Computed values

HSE06-D3(BJ)//r2SCAN+rVV10 gives the reaction O-H* + O-Zr(NMe2)3* → (O)2Zr(NMe2)2* + HNMe2 (later ligand exchange; following O-H* + Zr(NMe2)4 → O-Zr(NMe2)3* + HNMe2; the grafted Zr is bonded to one O and one OH of the surface) on hydroxylated α-cristobalite SiO2(101) (single silanols, 4.9 OH/nm²) (calculated in a cell of 1.63 square nanometers) (remark: the starting surface has a lower form) a slab ε_LUMO referenced to the vacuum level (after the step, any evolved gas removed) of -1.33 eV.